When a Zn atom (bonded to 4 O; 2.97 Å from the defect) at interstitial H (charge -1; as a hydroxyl; nearest metals Zn at 2.4 Å, Zn at 2.4 Å, Zn at 2.7 Å, Zn at 2.8 Å and Zn at 2.9 Å) in amorphous In-Zn oxide (In:Zn = 1:3) is calculated with LAK on r2SCAN geometries (remark: such values missed their lab check; a learned potential made the glass; it may ionize in a larger cell; metals trap two of the electrons, and in HSE06 such forms are almost never as stable as charge +1; includes a lasting rearrangement of the glass), the ⁶⁷Zn quadrupole coupling C_Q (eQV_zz/h) is -16.0 MHz.

When an O vacancy near the interface of ZrO2/SiO2 on Si(001) (4.7 Å into the amorphous ZrO2 from interface 3, the second interface of SiO2 with ZrO2, at a site bonded to 3 Zr) is calculated with HISS (remark: one site in one model; a metastable level in HSE06; the same calculation in HSE06 missed its lab check), the (+1/0) charge transition level above the Si VBM is 0.66 eV.

When a 4-atom Sb cluster on bare ZrN(100) (unreacted with the surface) is calculated with r2SCAN+rVV10 (remark: this method missed its lab check; the program warned about an electronic state), the energy of the non-flat (heaped or upright) geometry referenced to the flat-lying geometry is 0.76 eV.

When the reaction MoH2Cp2* → MoHCp2* + H* on Mo(321) is calculated with optB88-vdW//rev-vdW-DF2 (remark: the same calculation in rev-vdW-DF2 missed its lab check; an adsorbate's ring lies on the surface, and has nearly left its metal; the barrier may be too low, as DFT didn't follow the whole path; it probably has a faster way to split), the barrier height from the adsorbed reactant to the transition state is 0.16 eV.

When Ni(CH2CHCH2)2* → Ni(CH2CHCH2)* + CH2CHCH2* on the Al/Ni-terminated NiAl(110) surface with 12.8 preadsorbed Al atoms/nm² (slab cell with a surface area of 0.94 nm²) is calculated with harmonic transition-state theory on r2SCAN+rVV10//rev-vdW-DF2 (remark: the same calculation in rev-vdW-DF2 missed its lab check on clean surfaces' barriers; the surface itself rearranges; may be too fast, as any rise to the separated fragments isn't counted), the reactive sticking coefficient at 300 °C (log10) is 0.0.

We ran DD-PBE0 on HSE06 geometries on vanadium incorporated on the zirconium sublattice in monoclinic ZrO2 (charge +2, spin 1/2, about C1 symmetry, nucleus: V with 6 O at 1.71 to 2.35 Å, part of the defect, 2.86 Å from the atom with the most spin) (remark: transition-metal guests' couplings missed their lab check; a lower, rearranged state exists) and found that its isotropic ⁵¹V hyperfine coupling constant is -3.35 MHz and its A_dip(⁵¹V) (A∥ = A_iso + 2A_dip) is 0.99 MHz.

We ran rev-vdW-DF2 on a WSe2 monolayer on a polar CuBiP2Se6 monolayer (2×2 on 1×1 unit cells, mismatch taken up by the polar layer, its dipole directed away from WSe2, which is on the side opposite the Cu atoms) (remark: not checked against measurements) and found that its electrostatic potential difference (top vacuum minus bottom vacuum) is -0.300 V.

When N on O's site (1.5 Å outside the electrode's outer plane that the polarization points towards; nearest its centre are N at 0.0 Å, Ti at 2.1 Å and Hf at 2.1 Å) in a stack of orthorhombic Hf0.5Zr0.5O2 thin film between (111)-oriented TiN electrodes, with 5.6 additional oxygen atoms per square nanometer is calculated with PBEsol on r2SCAN geometries (remark: atoms' shifts narrowly missed their lab check; one small model of the interface; the oxide has a head-to-head domain wall), the initial-state Ti 2p BE with the defect minus that without it, for one atom 2.1 Å from the defect center is -0.13 eV, the initial-state Hf 4f BE with the defect minus that without it, for one atom 2.1 Å from the defect center is -0.44 eV, the initial-state Ti 2p BE with the defect minus that without it, for one atom 2.2 Å from the defect center is -0.02 eV, the initial-state Hf 4f BE with the defect minus that without it, for one atom 2.2 Å from the defect center is -0.21 eV, the initial-state Ti 2p BE with the defect minus that without it, for one atom 2.3 Å from the defect center is 0.00 eV and the defect-induced ΔEB(O 1s) (initial state, averaged over 2 atoms 2.8 Å from the defect center) is -0.10 eV.

We ran HSE06 hybrid DFT on an O vacancy with added 2 H near the interface of amorphous SiO2 on amorphous InGaZnO4 (0.7 Å into the amorphous InGaZnO4 from interface 2) (remark: one site in one model; includes a wider rearrangement of the stack; an unsure charge correction; a lower structure may be missing; the passivant doesn't stay bonded at the defect; not checked against measurements) and found that its E_bind (>0 if bound) with respect to 2 separate H_i at 4.1 Å inside a-SiO2, EF at the a-InGaZnO4 valence-band maximum is 1.68 eV and its E_bind (>0 if bound) with respect to 2 separate H_i at 4.1 Å inside a-SiO2, EF at the a-InGaZnO4 conduction-band minimum is 1.68 eV.

We ran LAK on r2SCAN geometries on GaAlAs2 (P-4m2) with Se on 1.56% of the As sites (3.4×10²⁰ cm⁻³) (ordered alloy, periodic array of neutral dopants, at the undoped r2SCAN lattice, no spin-orbit coupling) (remark: the same calculation in HSE06 missed its lab check) and found that its Moss–Burstein shift from rigid-band filling of the pure host to the same electron concentration is 0.184 eV, its optical mass for the same number of electrons added to the frozen bands of the undoped host is 0.311 m_0 and its unscreened Drude plasma frequency of the pure host with equivalent rigid-band electron doping is 1.23 eV.

When an O atom (bonded to 1 Ga and 3 Zn; 2.68 Å from the defect) at an O vacancy holding two H (charge 0; as two H on metals; the missing O was bonded to 2 Ga and 1 Zn; nearest metals Ga at 1.8 Å, Zn at 2.0 Å, Ga at 2.8 Å, Zn at 3.2 Å and Zn at 3.3 Å) in amorphous ternary oxide containing gallium and zinc in a mole ratio of 1 to 5 is calculated with r2SCAN meta-GGA (remark: such values missed their lab check; a learned potential made the glass; includes a lasting rearrangement of the glass), the ¹⁷O QCC (C_Q) is 3.41 MHz and the EFG asymmetry parameter η is 0.51.

We ran ωB97M-V//ωB97X-D3(BJ) on the gas-phase dissociation of the SiF2(NiPr2)⁺ cation to SiF2 plus a rearranged NiPr2⁺ (remark: not checked against measurements; the ion is at best metastable) and found that its ΔE of dissociation at 0 K is -0.17 eV.